DFT results

Cu₂Au₄Ga (I4/mmm, #139) by DFT-r2SCAN => N(E_F) including spin-orbit coupling 0.31 per eV per atom
YAu₂Zn (Pnma, #62) by DFT-r2SCAN => N(E_F) including spin-orbit coupling 0.53 per eV per atom